First-principles data

Compound, Symmetry, measured, Theory, Result
Cd3Co, I4/mmm, -, r²SCAN+rVV10, mass density 9.20 g/cc; energy above the lowest-energy combination of other phases 225 meV per atom; energy of cohesion 2.02 eV/atom; electronic DOS g(EF) 0.34 per eV per atom
TiCu2O3, C2/m, -, r2SCAN, mass density 5.38 g/cc; energy of cohesion 5.34 eV/atom
NiIr3, I4/mmm, -, r2SCAN, mass density 19.65 g/cc; energy above the lowest-energy combination of other phases 18 meV per atom; energy of cohesion 6.50 eV/atom; electronic DOS g(EF) 1.00 per eV per atom
TaGaYBaN3, Cmcm, -, r2SCAN, mass density 7.03 g/cc; energy above the lowest-energy combination of other phases 41 meV per atom; energy of cohesion 5.81 eV/atom; electronic DOS g(EF) 0.09 per eV per atom
SnZr3, Pm-3m, -, r2SCAN, mass density 7.31 g/cc; energy above the lowest-energy combination of other phases 30 meV per atom; energy of cohesion 5.48 eV/atom; electronic DOS g(EF) 0.98 per eV per atom
GeTa2O6, P-1, -, r²SCAN+rVV10, mass density 7.73 g/cc; energy above the lowest-energy combination of other phases 36 meV per atom; energy of cohesion 6.92 eV/atom
Sn7Al5Ti18N9, P1, -, r2SCAN, mass density 5.79 g/cc; energy above the lowest-energy combination of other phases 30 meV per atom; energy of cohesion 5.43 eV/atom; electronic DOS g(EF) 0.32 per eV per atom
Sn4Co7Zr4, R3m, -, r2SCAN, mass density 8.62 g/cc; energy above the lowest-energy combination of other phases 9 meV per atom; energy of cohesion 4.99 eV/atom; electronic DOS g(EF) 0.30 per eV per atom
La3MnSi5, P-62m, -, r2SCAN, mass density 5.16 g/cc; energy above the lowest-energy combination of other phases 14 meV per atom; energy of cohesion 4.97 eV/atom; electronic DOS g(EF) 0.40 per eV per atom
Ta2Hf4Cs2N9, C2/m, -, r²SCAN+rVV10, mass density 9.29 g/cc; energy above the lowest-energy combination of other phases 93 meV per atom; energy of cohesion 6.68 eV/atom; electronic DOS g(EF) 0.27 per eV per atom
SnPt2Sb, P-6m2, -, r2SCAN, mass density 12.74 g/cc; energy above the lowest-energy combination of other phases -1 meV per atom; energy of cohesion 4.82 eV/atom; electronic DOS g(EF) 0.36 per eV per atom
Co5NiPt2, P2/m, -, r2SCAN, mass density 12.79 g/cc; energy above the lowest-energy combination of other phases 61 meV per atom; energy of cohesion 5.01 eV/atom; electronic DOS g(EF) 0.69 per eV per atom
Ni23Ge6Se4, C222, -, r²SCAN+rVV10, mass density 8.54 g/cc; energy above the lowest-energy combination of other phases 45 meV per atom; energy of cohesion 4.73 eV/atom; electronic DOS g(EF) 0.63 per eV per atom
GaCa2SbO6, R3, -, r²SCAN+rVV10, mass density 4.92 g/cc; energy above the lowest-energy combination of other phases 34 meV per atom; energy of cohesion 5.26 eV/atom
Zr24AsO47, P1, -, PBEsol, mass density 5.94 g/cc; energy above the lowest-energy combination of other phases 57 meV per atom
CdSiO3, P-1, "CdSiO3 (monoclinic, P21/c): density = 5.1 g/cm³ (298 K)", r2SCAN, mass density 4.92 g/cc; energy above the lowest-energy combination of other phases -8 meV per atom; energy of cohesion 5.22 eV/atom
Zr3LiC2O2, R-3m, -, r2SCAN, mass density 5.82 g/cc; energy above the lowest-energy combination of other phases 28 meV per atom; energy of cohesion 6.93 eV/atom; electronic DOS g(EF) 0.11 per eV per atom
AcCo2Si2, Pnma, -, r2SCAN, mass density 7.56 g/cc; energy above the lowest-energy combination of other phases 92 meV per atom; energy of cohesion 4.95 eV/atom; electronic DOS g(EF) 0.55 per eV per atom
Nb3YO6, P-1, -, r2SCAN, mass density 5.95 g/cc; energy of cohesion 6.86 eV/atom
GdFe15InSi15O48, P1, -, r²SCAN+U, mass density 4.27 g/cc; energy above the lowest-energy combination of other phases 20 meV per atom
Al2Ir4Ta3Sb3, P-43m, -, r²SCAN+rVV10, mass density 12.57 g/cc; energy above the lowest-energy combination of other phases 5 meV per atom; energy of cohesion 6.59 eV/atom
RuIr, P-6m2, -, r2SCAN, mass density 17.58 g/cc; energy above the lowest-energy combination of other phases 21 meV per atom; energy of cohesion 6.74 eV/atom; electronic DOS g(EF) 0.88 per eV per atom
SrRb2B3CN2, C2, -, r²SCAN+rVV10, mass density 2.32 g/cc; energy above the lowest-energy combination of other phases 55 meV per atom; energy of cohesion 5.14 eV/atom; electronic DOS g(EF) 0.29 per eV per atom
Be32NiTe32, R3m, -, r2SCAN, mass density 5.06 g/cc; energy above the lowest-energy combination of other phases 30 meV per atom; energy of cohesion 3.49 eV/atom